Formula, Space group, Case, Method, Remark, Result
Hf2CAs, R3m, -, PBEsol, -, enthalpy of formation -0.99 eV/atom
W₃NbC₂N₂, Pmm2, -, LDA, -, N(E) within ~0.2 eV of EF 0.257 states/eV per atom
LiCuInGaTe₄, I4̄, -, GAM, -, CBM effective mass 0.10 mₑ
CaY₂SnO₆, R3, +1.5% biaxial strain in the (10-10) plane, LDA, -, elastic strain energy 3.909 meV per atom; average in-plane stress (tensile positive) 3.077 GPa
ordered InP₀.₈Sb₀.₂, Cm, -, HSE06, -, calculated VBM–CBM gap 0.74 eV
SrGdZn₂Ga₂, P3̄m1, -, PBEsol, -, magnetic moment per atom 1.17 μ_B/atom
Ba₂Rh, P3̄m1, -, r2SCAN, -, product of resistivity and electron mean free path in the ab plane 27.90 10⁻¹⁶ Ω m²; ρ0 × λ (∥ c) 23.70 10⁻¹⁶ Ω m²
Li2AgBiBr6, R3, -, r2SCAN, without LO-TO splitting, ω_max(Γ) 224 cm-1
Ba₂Sc₂O₅, P4/mmm, at 9 GPa, r2SCAN, -, calculated VBM–CBM gap 1.99 eV
TiAuZnSi, Pmmm, -, r2SCAN, -, enthalpy of formation -0.35 eV/atom
ordered AlP₀.₅As₀.₂₅Sb₀.₂₅, P3m1, -, r2SCAN, without LO-TO splitting, ω_max(Γ) 451 cm-1
VIr, P4/mmm, on the lattice of VNi, r2SCAN, -, N(E) within ~0.2 eV of EF 0.875 states/eV per atom; average Fermi velocity 5.993 10⁵ m/s
ordered GaP₀.₄As₀.₄Sb₀.₂, I4̄m2, -, PET-OMat-S (machine-learned potential), -, enthalpy of formation -0.29 eV/atom
Hf₂Nb₂N₃, I4/mmm, -, PBEsol, -, enthalpy of formation -1.47 eV/atom
TiMoS3Se, P3m1, -, GFN1-xTB (tight binding), doubtful: it relaxed to a cell whose proportions differ from the given one's by over 8%, second-order elastic constant C33 83.38 GPa; second-order elastic constant C44 1.53 GPa; polycrystalline Poisson's ratio ν (Hill average) 0.365
AgRhS₂, R3m, -, PBEsol+DMFT, -, long-time d-shell moment in the paramagnet (maximum over sites) 0.009 Bohr magnetons; maximum equal-time d-shell moment 1.166 Bohr magnetons